Simulation summary

## intermetallic TiW (space group Fd-3m, cubic)
r2SCAN meta-GGA results
magnetic moment: 0.4 μB per atom

## lithium lutetium carbide (LiLuC) (space group P-62m, hexagonal)
r2SCAN meta-GGA results
magnetic moment: 0.0 μB per atom